## CoSi2 (Fm-3m), cleavage through a sheet of Ru on Co sites in the (111) plane, fluorite-type structure, 2.05 Ru per nm² (1 per 4 primitive surface cells), charge-neutral cell, cleaved between atomic planes 1.53 Å apart, Si-terminated on both sides
r2SCAN+rVV10 on r2SCAN geometries results
remark: not checked against measurements
change in relaxed ideal work of fracture per Ru atom (energy at the new surface minus that in the bulk, negative if embrittling): -0.45 eV
relative change in relaxed cleavage energy compared with the pristine crystal: -3.9 %
Griffith work of fracture after relaxation (both fracture surfaces together): 3.69 J m⁻²